Computed values

crystal  space group  system  method  vacuum work function [eV]
TbPt2Cu3 (21-31) surface  P6/mmm, #191  -  DFT (r2SCAN)  4.27
CaBe2Ge2-type PrNi2As2 (111) surface  -  spin-unpolarized  DFT (r2SCAN)  4.10